compound & symmetry & system & method & displacement of the Y atom from the lattice site (charge +1) [Å] \\
\hline
cubic SrTiO3 & Pm-3m & Y on Ti's site & DD-RSH-CAM & 0.10 \\